Formula	Symmetry	Case	Theory	Density of states N(E) averaged over approximately E_F ± 0.4 eV [states/eV per atom]
rhombohedral S2 Ta1	R-3m, No. 166	Bi atom occupying a Ta lattice site (Bi_{Ta}), substituted fraction x = 1/8	rVV10	0.443
tetragonal Rh1 Ta2 V1	P4₂/mmc, No. 131	-	HSE06 hybrid DFT	0.547
orthorhombic Ge1 Si3 V1 W1	Amm2, No. 38	Hf atom occupying a W lattice site (Hf_{W}), substituted fraction x = 1/6	HSE06 hybrid DFT	0.240
Ir3PtAl4	P4/mmm	neutral Ir vacancy (next to 8 Al, 5 Ir and 1 Pt), 32-atom cell	HSE06 hybrid DFT	0.184